Calculated properties

r²SCAN+rVV10 predicts that a (0001)-oriented surface of PbCdTeO6 [P312] (atoms: as cut) has a semilocal ionisation potential IP = E_vac − E_V of 5.26 eV and a semi-local DFT electron affinity (EA) of 4.07 eV.
r²SCAN+rVV10 predicts that a (001)-oriented surface of ordered Na0.75Li0.25PtAsS2 [P1] (against: InP) has a semilocal ionisation potential IP = E_vac − E_V of 4.93 eV and a semi-local DFT electron affinity (EA) of 3.13 eV.
r²SCAN+rVV10 gives a (100)-oriented surface of CsYZnTe3 [Cmcm] (atoms: as cut) a semilocal ionisation potential IP = E_vac − E_V of 4.40 eV and a semi-local DFT electron affinity (EA) of 2.79 eV.
r²SCAN+rVV10 gives the (0001) surface of BiAlO3 [R-3] a semilocal ionisation potential IP = E_vac − E_V of 4.65 eV and a semi-local DFT electron affinity (EA) of 1.39 eV.
r²SCAN predicts that a (010)-oriented surface of monoclinic SrBiO3 (against: water) has a semilocal ionisation potential IP = E_vac − E_V of 4.87 eV and a semi-local DFT electron affinity (EA) of 4.15 eV.
r²SCAN predicts that the (001) surface of SrPtO3 [Pbca] has a semilocal ionisation potential IP = E_vac − E_V of 4.04 eV and a semi-local DFT electron affinity (EA) of 1.74 eV.
r²SCAN predicts that the (010) surface of BaAlGeN3 [Cc] has a semilocal ionisation potential IP = E_vac − E_V of 4.32 eV and a semi-local DFT electron affinity (EA) of 0.93 eV.
r²SCAN gives the (001) surface of Ra2Ba2O(O2)3 [P4/nmm] a semilocal ionisation potential IP = E_vac − E_V of 3.66 eV and a semi-local DFT electron affinity (EA) of 1.53 eV.
r²SCAN+rVV10 gives the (001) surface of NiMn3O8·4H2O [P-1] a semilocal ionisation potential IP = E_vac − E_V of 7.99 eV and a semi-local DFT electron affinity (EA) of 6.79 eV.
r²SCAN predicts that the (11-20) surface of Ca4Ta2O9 [P-3c1] has a semilocal ionisation potential IP = E_vac − E_V of 7.51 eV and a semi-local DFT electron affinity (EA) of 2.42 eV.
r²SCAN+rVV10 predicts that a (100)-oriented surface of NaCl-type cesium fluoride (against: Si) has a semilocal ionisation potential IP = E_vac − E_V of 5.89 eV and a semi-local DFT electron affinity (EA) of -0.19 eV.
r²SCAN+rVV10 gives a (001)-oriented surface of GeSiS3 [P-1] a semilocal ionisation potential IP = E_vac − E_V of 5.13 eV and a semi-local DFT electron affinity (EA) of 3.55 eV.